First-principles data

Formula	Space group	System	Theory	Result
Pa2PbO6	P-31m	neutral oxygen vacancy, oxygen chemical potential at its upper limit	r²SCAN	defect formation energy 5.8 eV
Tl4GeS3	P2_1/m	-	vdW-DF3-opt2	energy of formation -0.3 eV/atom